DFT results

FeCo3Ni3 [R3m] was studied in BEEF-vdW, where its magnetic moment equals 1.3 μB per atom. C6H12O6Re2S2 [P-1] (at a pressure of 4 GPa) was studied in TASK, where its theoretical smallest direct gap equals 2.433 eV. Within r2SCAN, PrAgAl3 [I4mm] (remark: doubtful: the cell isn't fully relaxed) is found to have an average DOS within approximately ±0.2 eV of the Fermi level of 1.361 states/eV per atom, a spin polarization near the Fermi level of 74.57 % and a maximum site-projected spin moment of 2.106 μB. ordered SrZr0.5Ti0.5O3 [P2_1/c] was studied in PBEsol, where its ΔH_f equals -3.3 eV per atom.